At the HISS level, a neutral vanadium-on-zirconium antisite in a sheet of Se6 V1 Zr2 (36-atom supercell) (remark: doubtful: the cells may be in different spin or electronic states, so their differences needn't come from the stated change) shows a net μ_spin per cell of 6 μB and a largest on-site spin moment of 1.887 μB.
According to LDA, a (1 0 0)-oriented tetragonal As2 Ir2 Sr1 surface (I4/mmm) (8.1 Å thick) has an electron work function of 3.83 eV.
At the r2SCAN level, hydrogen incorporated on the oxygen sublattice (H_O) (4-fold site) in rhombohedral Ca1 Mo1 O6 Sc2 (R3) (1-in-24 replacement) shows a theoretical width of the largest electronic gap close to EF of 0.524 eV and a theoretical HOMO-LUMO gap of 0.467 eV.
According to PBEsol, nitrogen incorporated on the oxygen sublattice (N_O) in rhombohedral Cl1 Cu1 O2 Sr2 (R-3m) (1-in-8 replacement) has a theoretical width of the largest electronic gap close to EF of 2.061 eV and a theoretical HOMO-LUMO gap of 0.000 eV.